Computed values

- rhombohedral InSbSe₃ (R3m): r2SCAN crystallographic density Dx 5.74 g/cm^3, energy above the convex hull of competing phases 21 meV atom⁻¹, cohesive energy Ec 2.98 eV per atom; vs observed: InSbSe3 (α, orthorhombic): density 6.07 g/cm³
- rhombohedral Rb₄KBi₂ (R-3m): r2SCAN+rVV10 crystallographic density Dx 4.00 g/cm^3, energy above the convex hull of competing phases 1 meV atom⁻¹, cohesive energy Ec 1.82 eV per atom
- monoclinic LiMoO₃ (P2₁/c): r2SCAN crystallographic density Dx 4.76 g/cm^3, energy above the convex hull of competing phases 67 meV atom⁻¹, cohesive energy Ec 5.34 eV per atom
- thiospinel copper cobalt sulfide: r2SCAN crystallographic density Dx 4.91 g/cm^3, energy above the convex hull of competing phases -41 meV atom⁻¹, cohesive energy Ec 4.11 eV per atom, density of states at the Fermi level 0.58 per eV per atom; vs observed: density 4.83 g/cm³ (carrollite, calculated from X-ray cell)
- Li2MnF6 (P321): r2SCAN+U crystallographic density Dx 3.30 g/cm^3, energy above the convex hull of competing phases -81 meV atom⁻¹
- hexagonal caesium calcium iodide (P6₃/mmc): r2SCAN+rVV10 crystallographic density Dx 4.10 g/cm^3, energy above the convex hull of competing phases 25 meV atom⁻¹, cohesive energy Ec 3.30 eV per atom; vs observed: CsCaI3 (Pnma): density 4.1 g/cm³ (single crystal)
- orthorhombic NaSrBN₂ (Aem2): r2SCAN crystallographic density Dx 3.20 g/cm^3, energy above the convex hull of competing phases 35 meV atom⁻¹, cohesive energy Ec 4.77 eV per atom
- KLiBr2 (Cmcm): r2SCAN+rVV10 crystallographic density Dx 2.99 g/cm^3, energy above the convex hull of competing phases 9 meV atom⁻¹, cohesive energy Ec 3.23 eV per atom
- Na4Ti5O12 (P-3): r2SCAN crystallographic density Dx 3.73 g/cm^3, energy above the convex hull of competing phases -14 meV atom⁻¹, cohesive energy Ec 5.93 eV per atom
- hexagonal caesium hydride (P6₃/mmc): r2SCAN+rVV10 crystallographic density Dx 3.69 g/cm^3, cohesive energy Ec 1.85 eV per atom; vs observed: CsH (Fm-3m): cohesive energy 82.7 kcal/mol, or 1.79 eV per atom (298 K); CsH (cubic, Fm-3m): density 3.41 g/cm³
- orthorhombic barium monogermanide (Cmcm): r2SCAN crystallographic density Dx 5.27 g/cm^3, energy above the convex hull of competing phases -30 meV atom⁻¹, cohesive energy Ec 3.68 eV per atom, density of states at the Fermi level 0.23 per eV per atom
- Nb8Pd (Fmmm): r2SCAN+rVV10 crystallographic density Dx 8.98 g/cm^3, energy above the convex hull of competing phases 18 meV atom⁻¹, cohesive energy Ec 6.59 eV per atom, density of states at the Fermi level 1.08 per eV per atom
- monoclinic Ga₂Sb(PO₄)₃ (C2): r2SCAN crystallographic density Dx 3.32 g/cm^3, cohesive energy Ec 5.10 eV per atom
- hexagonal KCoO₂ (P6₃/mmc): r2SCAN+U crystallographic density Dx 4.91 g/cm^3, energy above the convex hull of competing phases 73 meV atom⁻¹; vs observed: KCoO2 (tetragonal, P4/nmm): density 3.65 g/cm³ (powder, directly measured, not X-ray density)
- orthorhombic SrGeH (Cmcm): PBEsol crystallographic density Dx 4.59 g/cm^3, density of states at the Fermi level 0.26 per eV per atom
- MgInN (P4/nmm): r2SCAN+rVV10 crystallographic density Dx 4.74 g/cm^3, cohesive energy Ec 3.61 eV per atom, density of states at the Fermi level 0.124 per eV per atom